Zn3NiY3Ge2 in #189 / r2SCAN / modulus of rigidity (G) 54 GPa / Young's modulus of elasticity 135 GPa
GaTiSi in #63 / r2SCAN / mass per unit volume 5.40 g/cc / decomposition energy (negative if stable) 26 meV per atom / cohesive energy 4.57 eV atom⁻¹ / density of states at the Fermi energy 0.50 per eV per atom
Al3Ta5C in #193, temperature: 1600 / PET-MAD / thermal expansion anisotropy (α_max − α_min along the cell axes) from 300 K to 1600 K in MD with a universal potential 5.1 ppm/K
Ca5Pb2MgBr16 in Cm / HSEsol / calculated direct band gap 4.84 eV / mass per unit volume 3.89 g/cc / decomposition energy (negative if stable) 15 meV per atom
half-Heusler CuMgSb in #216, N at an interstitial site / r2SCAN / E_bind (single N interstitial) -1.01 eV / ΔV on adding one N atom 11.7 Å³ / net spin moment change of the simulation cell after inserting one nitrogen atom 0.00 μ_B
Zn5Ir3 in #65 / r2SCAN / bulk modulus K 194 GPa
Pt8Ge in #139, (301) face / RPBE (remark: on (301), next to Pt) / activation barrier E_a for dissociating gaseous CH4 on the surface, calculated with the RPBE functional 0.974 eV / RPBE energy of the CH4 dissociation transition state relative to the gas-phase molecule and clean surface 0.97 eV / DFT-RPBE energy of side-by-side CH4 dissociation products 0.31 eV
Cd3Se2S in #9 / r2SCAN+rVV10 / ΔH_f -0.74 eV atom⁻¹